Calculated properties

formula; system; theory; remark; result
bare amorphous HfO2; "C atom (in C5H7O2; bonded to 3 H and C; one of 2 alike) of reacted acetylacetone (enol) (split into C5H7O2 (on Hf) and H (on O)), coverage 0.84 per nm²"; r2SCAN on r2SCAN+rVV10 geometries; "one small patch, and a learned potential made the glass; other products may be lower"; "Bader charge of C (ground state) 0.02 e; Bader charge of C (with the core hole, counting its charge) -1.10 e; adsorbate's gain of Bader electrons with the core hole (which overstates the charge transfer) 0.12; range of the initial-state C 1s shifts over the like atoms (highest less lowest) 0.20 eV"
amorphous indium gallium zinc oxide with an atomic ratio of In:Ga:Zn = 2:3:1; "Ga atom (with a share of the trapped electrons; neighbours O at 1.87, 1.88 and 1.97 Å; nearest metal In at 2.67 Å; 1.79 Å from the defect) at an O vacancy holding one H (charge -1; as H on metal; the missing O was bonded to 1 In and 2 Ga; nearest metals In at 1.8 Å, Ga at 1.8 Å, Ga at 2.4 Å, Zn at 2.8 Å and In at 2.9 Å)"; r2SCAN; "not checked against measurements; a learned potential made the glass; metals trap two of the electrons, and in HSE06 such forms are almost never as stable as charge +1; without the cell's charged background, about 0.2 eV higher per unit of positive charge; with the core hole its sign may differ"; "initial-state Ga 1s binding-energy shift (relative to its element's mean in the defect-free film) 0.35 eV; initial-state Ga 1s binding-energy shift (relative to the same atom without the defect) -0.03 eV"
second intermediate in the aqueous cleavage of the Al-N bond of Al(OH)2(H2O)-NHAl(OH)2(H2O) (a cluster model of AlN) by oxalic acid; "3 further explicit waters, etchant at 1 mol/L, a path on which the metal first binds the new group; at this point: with the bond whole and a new group other than water on the metal"; ωB97M-V/SMD//B3LYP-D4; -; "Al-N Wiberg bond order (bond to the leaving group) 0.43; intrinsic atomic orbital charge on the central Al 1.44 e; intrinsic atomic orbital charge on the leaving N -1.05 e"
free-standing Hf0.5Zr0.5O2 slab (parent phase: antipolar orthorhombic Pbca, orientation: (100), cation layers: 6); alternating Hf/Zr planes, NH replacing O at a coverage of 1 per 27 Å² per side, indexed to a 10.0 × 5.2 × 5.1 Å cell; LDA on r2SCAN+rVV10 geometries; "not checked against measurements; the bare film is only metastable"; energy change from the bare film (per O replaced by NH, taking up NH3 and giving off H2O, negative if favorable) 1.383 eV